{"formula": "amorphous In-Ga oxide (In:Ga = 1:2)", "case": "In atom (bonded to 5 O; 2.19 Å from the defect) at an O vacancy holding one H (charge -1; as H on metal; the missing O was bonded to 3 In and 1 Ga; nearest metals Ga at 1.8 Å, In at 2.2 Å, In at 2.4 Å, In at 2.7 Å and Ga at 2.8 Å)", "xc": "LAK on r2SCAN geometries", "remark": "such values missed their lab check, which had only other elements; a learned potential made the glass; metals trap two of the electrons, and in HSE06 such forms are almost never as stable as charge +1; includes a lasting rearrangement of the glass", "¹¹⁵In NQCC (C_Q) [MHz]": 59}